We ran r2SCAN+U on Li2CoP2O7 (C2/c, No. 15) and found that its computed direct gap Eg^dir is 3.65 eV.
When Rb2Si3B2O10 (Fdd2, No. 43) is calculated with HSE, the computed direct gap Eg^dir is 7.31 eV and the computed band gap including spin-orbit coupling is 7.31 eV.
When LaNiHf2N4 (Cmcm, No. 63) is calculated with HSE, the computed direct gap Eg^dir is 0.43 eV.
We ran HSE on Tl3CrBr6 (P21/c) and found that its computed direct gap Eg^dir is 2.24 eV and its computed band gap including spin-orbit coupling is 2.10 eV.